Simulation summary

## P63/mmc BaNiO3(10-10) on C2/c Ta2O5(100)
r2SCAN+rVV10 with HSE06 band edges results
valence band discontinuity ΔEv (positive if higher in BaNiO3): 0.69 eV
conduction band discontinuity ΔEc (positive if higher in BaNiO3): -0.80 eV

## In0.75Ga0.25As/Al0.3125Ga0.6875Sb heterojunction, strained to GaSb (110)
HSE06 with spin–orbit coupling results
conduction band discontinuity ΔEc (positive if higher in Al0.3125Ga0.6875Sb): 1.280 eV
valence band discontinuity ΔEv (positive if higher in In0.75Ga0.25As): -0.415 eV
calculated bandgap of In0.75Ga0.25As: 0.118 eV
calculated bandgap of Al0.3125Ga0.6875Sb: 0.983 eV